Computed values

## Pd<sub>2</sub>TeSe<sub>3</sub> (Pc, #7)
DFT-r2SCAN results
electronic DOS in a window of about ±0.4 eV centered on the Fermi energy: 0.559 states/eV per atom

## SbSeCl (P3m1), sheet, 1 layer
rVV10 results
remark: doubtful
conduction band minimum below the vacuum level: 4.70 eV

## AlBiO<sub>4</sub>(100) (Cmmm, #65), 13.0 Å thick layer
HISS+SOC results
workfunction: 8.29 eV

## Fe<sub>2</sub>Co(10-10) (P-3m1, #164), 6.9 Å thick layer
DFT-PBEsol results
nearest-neighbor distance averaged over all atoms: 2.338 angstrom
separation of the film's two opposite outermost atomic planes: 5.603 angstrom
minimum atomic pair distance r<sub>min</sub>: 2.264 angstrom

## Mo<sub>2</sub>Ru<sub>3</sub>Si<sub>3</sub>Ge<sub>2</sub> (P2/m, #10), neutral Si monovacancy (V<sub>Si</sub>) (next to 2 Ge, 2 Mo, 6 Ru and 4 Si), 30 atoms/cell
DFT-PBEsol results
electronic DOS in a window of about ±0.4 eV centered on the Fermi energy: 0.552 states/eV per atom

## W7Ag (Cmmm), (100) surface, 6.3 Å film
DFT-PBEsol results
workfunction: 4.32 eV

## HfMoCN (P31m, #157), W-for-Mo substitution (W<sub>Mo</sub>) (3-fold site), 1-in-9 replacement
DFT-r2SCAN results
electronic DOS in a window of about ±0.4 eV centered on the Fermi energy: 0.403 states/eV per atom

## YMnPt<sub>6</sub> (P4/mmm, #123)
BEEF-vdW results
electronic DOS in a window of about ±0.4 eV centered on the Fermi energy: 0.751 states/eV per atom
spin polarization near the Fermi level: 9.84 %
highest spin magnetic moment among all atomic sites: 3.894 μB